crystal & functional & remark & ΔE$_{r}$ (each adsorbed species calculated separately) [eV] \\
\hline
elementary step CH$_{3}$* + O* → CH$_{2}$* + OH* on Ru(0001) & rev-vdW-DF2 & not checked against measurements & 0.54 \\